Q: What does ωB97X-D3(BJ) give for gaseous SnMe3(OSiH3) (name: trimethyl(siloxo)tin)?
A: The zero-point energy is 3.760 eV.

Task: estimate the ωB97X-D3(BJ) result for gaseous Ta(NtBu)H⁺ (doublet, cation of: (tert-butylimido)hydridotantalum).
Answer: zero-point energy 3.631 eV

Q: What does ωB97X-D3(BJ) give for gaseous SiH2(OH2)⁺ (doublet, cation of: aquadihydridosilicon)?
A: The zero-point energy is 1.106 eV, the lowest harmonic wavenumber is 151 cm-1 and the highest harmonic wavenumber is 3804 cm-1.

Task: estimate the ωB97X-D3(BJ) result for gaseous IrOCl3⁺ (doublet, cation of: trichlorooxoiridium).
Answer: zero-point energy 0.189 eV, lowest harmonic wavenumber 52 cm-1 and highest harmonic wavenumber 1033 cm-1